Computed values

HSE06 predicts that a two-dimensional (2D) nanosheet of ordered MgBr0.5Cl1.5 (space group C2/m, No. 12) (layer count 2) has a computed band gap of 6.8 eV.
r²SCAN gives the (10-10) surface plane of hexagonal Laves phase CaMg2 (10.8 Å thick) a γ_surf of 0.7 J m⁻².
Experiment gives FeSe (P4/nmm) a formation enthalpy of -75.3 kJ/mol, or -0.39 eV/atom (298 K). PET-OMat-S (machine-learned potential) gives FeSe (space group P4/nmm, No. 129) (remark: doubtful: it includes the strain energy of another functional's geometry) a ΔE_f of -0.3 eV/atom.
PBE+D3(BJ) gives the (110) surface plane of Li2SiO3 (space group Cmc2_1, No. 36) (9.2 Å thick) a computed minimum direct energy gap of 4.579 eV.